We ran r²SCAN+rVV10 with HSE06 band edges on a vertical hafnium disulfide/Bi2Te2Se heterostructure of monolayers and found that its CBO (top layer relative to the bottom layer) is 0.283 eV.

We ran DFT (r2SCAN) on the 193Ir Mössbauer spectrum of FeCo2Ir (space group P4/mmm) and found that its electric quadrupole splitting at the iridium nucleus is -0.08 mm/s, its electric field gradient (EFG) Vzz at iridium nuclei is -0.54 ×10²¹ V/m² and its Ir-site field-gradient asymmetry parameter is 0.00.

We ran r²SCAN with HSE06 band edges on N on Sn's site in MgSnN2 (space group Pna21) and found that its number of unpaired electrons in the +2 charge state is 1 and its number of unpaired electrons in the -1 charge state is 0.00.

When LaVO4 (lanthanum vanadium oxide) (space group P21/c) (with r2SCAN cell and atomic positions) is calculated with G0W0@r²SCAN, plus r²SCAN's shift by spin-orbit coupling, the theoretical Eg^dir is 5.59 eV.

When FrFe2F6 (francium iron fluoride) (space group I41/amd) is calculated with DFT (r2SCAN), the TN is 109 K, the magnetic ordering temperature in the mean-field approximation is 180 K, the Weiss constant θ is -220 K, the spin wave (SW) bandwidth WSW is 23 meV, the spin-wave velocity along the fastest direction is 9.5 km s⁻¹ and the minimum spin-wave velocity is 6.4 km s⁻¹.

We ran r²SCAN with spin–orbit coupling on intermetallic Fe5Ir (space group P4/mmm) and found that its mL(Ir) with spins along the c direction is 0.097 Bohr magnetons and its m_orb(Ir) for M ∥ [110] is 0.093 Bohr magnetons.

When Nb_{W} in Fr2ZrW3O12 (francium zirconium tungsten oxide) (space group C2) (Wyckoff position 2b at (0, 0.48, 0.5), most favourable chemical potential limit for the defect) is calculated with r²SCAN with HSE06 band edges, the formation energy ΔEf with the Fermi level at the center of the bandgap is 0.65 eV.

When FePt2 (space group Immm) is calculated with r²SCAN with spin–orbit coupling, the mL(Fe) with spins along the c direction is 0.096 Bohr magnetons, the mL(Pt) with spins along the c direction is 0.069 Bohr magnetons, the μ_orb of Fe (spins ∥ b) is 0.066 Bohr magnetons and the μ_orb of Pt (spins ∥ b) is 0.056 Bohr magnetons.

We ran DFT (r2SCAN) on CaAu2O4 (calcium gold oxide) (space group I41/a) and found that its Au quadrupolar coupling magnitude is 140 MHz and its highest pure quadrupole resonance frequency of gold is 79.4 MHz.

We ran HSE06 with spin–orbit coupling on 2H-MoSe2 (space group P63/mmc) and found that its intrinsic Seebeck coefficient at 600 K is -254 μV/K.

We ran HSEsol on intermetallic WAl4 (space group Cm) and found that its magnetic moment per atom is 0.0 μB per atom.

When FeCr2S4 (iron chromium sulfide) (space group C2/m) is calculated with DFT (r2SCAN), the mean atoms-in-molecules (AIM) basin volume for Fe is 10.5 Å³, the mean atoms-in-molecules (AIM) basin volume for Cr is 9.5 Å³ and the mean atoms-in-molecules (AIM) basin volume for S is 22.1 Å³.